First-principles data

Si2Ti in Fddd, Os diffusion via vacancies, on the Ti sublattice, in a pair with one Ti vacancy, cell setting with a < b < c by r2SCAN meta-GGA (remark: not checked against measurements; activation energies built on it missed their lab check) => migration energy along [011] 4.50 eV, upper limit on the migration energy for diffusion in all three dimensions 4.63 eV, maximum saddle-point energy of the dopant-moving jumps, with the lowest dopant–vacancy pair as zero 4.50 eV